AgCuSSe2Si in #4 / SG4 (remark: doubtful: it includes the strain energy of another functional's geometry) / E_form -0.26 eV atom⁻¹
NbNi2Al3 in P4/mmm / HSE06 / E_form -0.65 eV atom⁻¹
Al2Cd2S2Se3 in #164 / r²SCAN+D3(BJ) / E_form -0.93 eV atom⁻¹
YGe2 in I4/mmm / LDA (remark: doubtful: it includes the strain energy of another functional's geometry) / E_form -0.46 eV atom⁻¹